Computed values

Crystal	Space group	Method	Remark	Formation energy [eV per atom]
VMn3	Pm-3m	RPA@PBEsol	doubtful: it includes the strain energy of another functional's geometry	0.09
LuScH2Br4	P-62m	MS0	doubtful: it includes the strain energy of another functional's geometry	-1.56
Ti2FeN	R-3m	N12	-	-0.87
PdPtCu4Zn6	I4/mmm	PBEsol	-	-0.25
TiPt2Al5	I4/mmm	HSE06	-	-0.80
BaSrCa4P2Bi2	I4mm	r2SCAN	-	-1.16
CdB2O3F2	P31m	LDA	doubtful: it includes the strain energy of another functional's geometry	-2.53
SrLiP	P6_3/mmc	r2SCAN	-	-1.16
HfNAt	Pmmn	vdW-DF2	-	-1.51
Ti7GaN2	Fm-3m	HSE06	-	-0.92
BaBi2Se6	P-31m	SCAN	doubtful: it includes the strain energy of another functional's geometry	-0.46
Ba2Ru3O8	C2/m	MACE-MPA-0 (machine-learned potential)	-	-1.70
Nb2TiTa2C5	R3m	PBEsol	-	-0.73
Pt5SnP	P4/mmm	WC	doubtful: it includes the strain energy of another functional's geometry	-0.41
Cd3Ge5Se2Te6	Cm	PBEsol	-	-0.19
Ti3Ru2In3	P-62m	PBEsol	-	-0.34
Y4HfTi3O14	R-3m	PBEsol	-	-3.47
Pt4Au2InGa	P4/mmm	BEEF-vdW	-	-0.28
CaCrMoO6	Cm	PBEsol	-	-2.23
CdZn2Se3	P3m1	MACE-MPA-0 (machine-learned potential)	-	-0.68
ordered Hg0.75Zn0.25S	Amm2	r2SCAN	-	-0.37
BeZnTe2	Pna2_1	PBEsol	-	-0.37
Sc2AlInTe6	Cm	LDA	doubtful: it includes the strain energy of another functional's geometry	-0.74
TaRuCoAl	Pmmm	r2SCAN	-	-0.51